DFT results

crystal & space group & theory & remark & result \\
\hline
Li7Sn2 & Cmmm, No. 65 & r2SCAN & - & Fermi-level density of states g(E_F) in the presence of SOC 0.14 per eV per atom \\
V(OH)F & P2_12_12_1, No. 19 & r2SCAN+U & - & mean Bader charge on vanadium atoms 1.57 e; mean Bader charge on oxygen atoms -1.34 e; mean Bader charge on hydrogen atoms 0.60 e; mean Bader charge on fluorine atoms -0.83 e \\
FeAl & R-3m, No. 166 & r2SCAN & - & average QTAIM atomic volume of Fe 16.2 Å³; average QTAIM atomic volume of Al 10.1 Å³ \\
SrTa4S8 & C2/m & HSE06 & - & calculated bandgap 0.3 eV \\
Cu2ZrF8 & I222, No. 23 & r2SCAN & - & bulk modulus B_0 38 GPa \\
MgTi2Ni3 & P4/mmm, No. 123 & r2SCAN & With all its spins parallel, the crystal lies 16 meV per spin above this order in r2SCAN, which is far less than in the model. So its spins don't follow the model, and none of these values can be relied on & asymptotic Curie temperature -150 K \\
La12Fe6Sn & Im-3 & r2SCAN & - & volume scaling exponent of the magnetic moment 0.81; incompressibility K 36.9 GPa \\
C3S2Cl4 & P21/c & r2SCAN+rVV10 & - & electron mass 16° off the [101] direction 1.6 m_e; electron mass 5° off the [10−1] direction 3.5 m_e; electron mass parallel to the b-axis 16 m_e \\
PrAuGe & P6_3mc, No. 186 & r2SCAN & - & average QTAIM atomic volume of Pr 20.7 Å³; average QTAIM atomic volume of Au 26.4 Å³; average QTAIM atomic volume of Ge 22.5 Å³ \\
Ba3AsP & Cmmm, No. 65 & r2SCAN+rVV10 & - & average QTAIM atomic volume of Ba 32.0 Å³; average QTAIM atomic volume of As 50.2 Å³; average QTAIM atomic volume of P 45.1 Å³ \\
HfPd2Zn & P4/mmm & r2SCAN & - & 400–700 nm absorption cross section per volume of a sphere in water in the small-particle limit 21 μm²/μm³; 700–1350 nm absorption cross section per volume of a sphere in water in the small-particle limit 8.1 μm²/μm³ \\
Mg5Pt6Au & Immm, No. 71 & r2SCAN & - & density of electronic states at ε_F 0.26 per eV per atom \\